| Formula | System | Theory | Remark | Net spin moment (at the transition state of migration) [μB] | Distance from W to its nearest atom (at the transition state of migration) [Å] | Strain energy of the glass (at the transition state of migration) [eV] |
|---|---|---|---|---|---|---|
| a-SiOₓ with x = 1.5 and one extra W atom | q = 0, mean over supercells | r2SCAN | the glass is a bond-switching model; an electronic state is unsure | 1 | 1.85 | 6.73 |